Simulation summary

Hf2PdAl (P4/nmm) by r2SCAN -> free-carrier plasma frequency 3.16 eV, root-mean-square Fermi velocity 3.50 ×10⁵ m/s, interconnect figure of merit ρλ 18.8 ×10⁻¹⁶ Ω m², minimum plasma frequency 2.30 eV, maximum Drude plasma frequency 3.51 eV, product of resistivity and electron mean free path along the most favourable axis 15.6 ×10⁻¹⁶ Ω m²